Calculations on AsGeTi [#129] (spin-orbit: if heavy) with phonons alone in r2SCAN, at 300 K yield a r2SCAN electron-phonon resistivity at room temperature, SOC-corrected where applicable of 23.65 μΩ-cm and a r2SCAN electron mean free path at room temperature, including any spin-orbit correction of 7.6 nm.
With r2SCAN meta-GGA, we obtain for LiCuMn5Te8 [P3m1] a mean atomic volume of 25.9 Å3/atom.
With r2SCAN+U, we obtain for VOF [Pnma] a volumetric mass density of 3.92 g/cm³ and a signed distance to the hull of all other phases (positive above) of 32 meV/atom. Experimentally, VOF (rutile, P42/mnm) has a density of 4.46 g/cm³ (directly observed density).
With r2SCAN meta-GGA, we obtain for InLiN4Si2 [#121] a volumetric mass density of 4.55 g/cm³ and an energy of cohesion of 4.93 eV per atom.